When Au7Pb (space group Fm-3m, No. 225) is calculated with PET-OMat-S (machine-learned potential), the formation energy is 0.04 eV per atom.
We ran HSE06+D3 on CSe2 (space group P42/mnm, No. 136) (shear strain of +1.5% between the [110] and [001] directions) (remark: doubtful) and found that its hole mass (harmonic mean over directions) is 0.940 m_e.
When HfWO5 (space group C2/m, No. 12) (Cm site ordering, fraction of unlike pairs = 86%) is calculated with r²SCAN, the volume is 14.1 Å³ per atom.
We ran SCAN on Cu3BiTe4 (space group P-43m, No. 215) and found that its density of states within about 0.2 eV of the Fermi level is 0.562 states/eV per atom.
When Na2MgCl2Br2 (space group Cmmm, No. 65) is calculated with SevenNet-0+D3(BJ) (machine-learned potential), the formation energy is -1.90 eV per atom.
When RhCo7 (space group Fm-3m, No. 225) is calculated with PET-OMat-S (machine-learned potential) (remark: without LO-TO splitting), the highest zone-center phonon frequency is 265 cm⁻¹.
We ran OFR2 on CoAl5 (space group P4/mmm, No. 123) and found that its volume is 14.3 Å³ per atom.
When Hf2ZrSnS8 (space group P1, No. 1) (at 1.5 GPa) is calculated with r²SCAN+D3(BJ), the lattice constant a is 6.796 Å, the lattice constant b is 7.238 Å, the lattice constant c is 11.14 Å, the density is 5.249 g/cm³, the mean distance to the nearest neighbour is 2.526 Å and the shortest distance from Zr to its first shell of neighbours is 2.534 Å.
When BeSb2 (space group P21/c, No. 14) (at 5 GPa) is calculated with r²SCAN, the calculated smallest direct gap is 0.824 eV.
We ran r²SCAN on WMoC (space group Pca21, No. 29) and found that its density of states within about 0.4 eV of the Fermi level is 0.505 states/eV per atom.
We ran r²SCAN on Pd8TeSe (space group C2, No. 5) and found that its lattice constant a is 9.792 Å, its lattice constant b is 4.911 Å, its lattice constant c is 8.102 Å, its density is 10.93 g/cm³, its mean distance to the nearest neighbour is 2.575 Å and its β of the conventional cell is 124.4 °.
We ran rev-vdW-DF2 on CrSiS3 (space group R-3, No. 148) (remark: not the ground state) and found that its volume is 18.6 Å³ per atom.